Computed values

crystal & space group & case & functional & remark & work function φ [eV] & expt. \\
\hline
dhcp Al(0001) surface & - & 6.9-Å-thick slab & DFT (PBE) & - & 3.72 & Al (phase not stated): work function 4.41 eV (one particular crystal face) \\
PdSi(001) surface & P2$_1$3, #198 & 4.9-Å-thick slab & DFT (PBE) & - & 4.69 & - \\
delta′-NbN(11$\bar{2}$0) surface & - & 4.5-Å-thick slab & vdW-DF-cx & - & 3.74 & NbN (phase not stated): work function 3.92 eV \\
TaGa3 & - & (100) film, about 10 Å thick, with Al for the outermost Ga & DFT (PBE) & - & 4.56 & - \\
FeCo2Ni & P4/mmm & (110) surface, 6.9 Å film & DFT (PBEsol) & - & 4.75 & - \\
MoSi2-type Zr$_2$Pd(100) surface & I4/mmm, #139 & 6.6-Å-thick slab & WC & - & 3.47 & - \\
HfPtSe$_2$Te$_2$ & - & neutral Te-on-Se antisite (next to 1 Hf and 2 Pt) in a sheet, 36-site supercell & DFT (PBEsol) & doubtful & 4.34 & - \\
Ti$_2$CN(100) surface & Pmmn, #59 & 9.0-Å-thick slab & r2SCAN meta-GGA & - & 3.58 & - \\
GaP & - & (0001) film, about 13 Å thick, with In for the outermost Ga & DFT (PBE) & - & 4.80 & - \\
Nb$_2$WMo$_2$(10$\bar{1}$1) surface & R$\bar{3}$m, #166 & 11.3-Å-thick slab & DFT-LDA & - & 3.23 & - \\
SrSi2 & P4332 & (001) surface, 6.5 Å film & revTPSS & - & 3.31 & - \\
FeSi-type RuSi(001) surface & P2$_1$3, #198 & 11.7-Å-thick slab & r2SCAN meta-GGA & - & 4.59 & - \\
ordered W$_{0.5}$Mo$_{0.5}$(010) surface & Cmmm, #65 & 9.0-Å-thick slab & DFT (PBE) & - & 4.69 & - \\
W$_2$MoSi$_6$(001) surface & C222, #21 & 19.9-Å-thick slab & DFT (PBEsol) & - & 4.21 & - \\
WNbTe4 & - & neutral Nb on the Te site (next to 2 Nb and 1 W) in a sheet, supercell of 36 atoms & DFT (PBEsol) & doubtful & 4.85 & - \\
ordered W$_{0.6}$Mo$_{0.4}$(100) surface & C2/m, #12 & 19.2-Å-thick slab & rev-vdW-DF2 & - & 4.57 & - \\